DFT results

At the r2SCAN+D3(BJ) level, Ga₂S₂Te in #166 (-3% (0001) biaxial strain) shows a strain normal to the (0001) plane of 2.097 %.

According to rVV10, CoSnBi in #166 has an elastic constant C33 of 58.29 GPa, an elastic constant C44 of 30.52 GPa, a Poisson's ratio (Hill average) of 0.335, a longitudinal speed of sound in a polycrystal of 3.134 km/s, a transverse speed of sound in a polycrystal of 1.562 km/s and an elastic Debye temperature of 183.4 K.